Ni₃Co₇ (space group Amm2, #38) / r²SCAN / modulus of elasticity in shear: 104 GPa / elastic modulus: 269 GPa
V₂Ca₂O₇ (space group C2/m, #12) / r²SCAN / modulus of elasticity in shear: 32 GPa / elastic modulus: 84 GPa
Be₂Ni₃Si (space group P-3m1, #164) / r2SCAN+rVV10 / modulus of elasticity in shear: 77 GPa / elastic modulus: 206 GPa
Co₃Fe (space group Fm-3m, #225) / r²SCAN / modulus of elasticity in shear: 104 GPa / elastic modulus: 267 GPa
PtRb₂C₂ (space group P-3m1, #164) / r²SCAN / modulus of elasticity in shear: 18 GPa / elastic modulus: 46 GPa
InCr(BO3)2 (space group R-3) / r2SCAN+U+rVV10 / modulus of elasticity in shear: 98 GPa / elastic modulus: 252 GPa
descloizite (PbZnVO₅H) / r2SCAN+U / modulus of elasticity in shear: 38 GPa / elastic modulus: 99 GPa
Be₂Zr₃B₄ (space group C2/m, #12) / r²SCAN / modulus of elasticity in shear: 182 GPa / elastic modulus: 417 GPa
Ti2PdC (space group P63/mmc) / r²SCAN / modulus of elasticity in shear: 62 GPa / elastic modulus: 167 GPa
SrKN₄ (space group C2/m, #12) / r2SCAN+rVV10 / modulus of elasticity in shear: 24 GPa / elastic modulus: 61 GPa
CaRhAs2 (space group Pnma) / r²SCAN / modulus of elasticity in shear: 43 GPa / elastic modulus: 107 GPa
La3Pt2 (space group R-3) / r²SCAN / modulus of elasticity in shear: 12 GPa / elastic modulus: 35 GPa
Sc4AsS4 (space group I4/m) / r²SCAN / modulus of elasticity in shear: 53 GPa / elastic modulus: 131 GPa
GaZr₆C₄ (space group Cmcm, #63) / r²SCAN / modulus of elasticity in shear: 122 GPa / elastic modulus: 297 GPa
In₂Ag₂GeS₆ (space group Cc, #9) / r²SCAN / modulus of elasticity in shear: 17 GPa / elastic modulus: 45 GPa
V₂MnO₄ (space group Fd-3m, #227) / r²SCAN / modulus of elasticity in shear: 47 GPa / elastic modulus: 129 GPa